According to r2SCAN+rVV10, a Cl atom (in Cl3MoO; bonded to Mo, and to 2 W of the surface) of the adsorbed product of the step MoOCl4 → MoOCl3* + Cl* on clean W(110) surface (areal coverage of 0.88 per square nanometer) (remark: not fully relaxed in its magnetic state; the product may have lower forms) has a bonded Cl–Mo distance of 2.56 Å, a shortest Cl(adsorbate)–W(surface) bond length of 2.60 Å, a longest Cl–W bond length to the surface of 2.66 Å and a height z (z = 0 at the top heavy atom of the adsorbate-free surface) of 2.3 Å. According to CCSD(T)//ωB97X-D3(BJ), gaseous Rh(O)H2 (name: dihydridooxorhodium) (remark: not checked against measurements) has an IP_vert of 9.39 eV, an AIE (cation rearranges) of 8.67 eV, an electron affinity at the fixed neutral geometry of 2.02 eV, an EA_adiab of 2.20 eV and a VDE of the anion of 2.25 eV.